First-principles data

RPBE gives a (10-13)-oriented surface of Hf2Zr3N4 (space group P-3m1) a RPBE molecular adsorption energy of CO of -2.76 eV.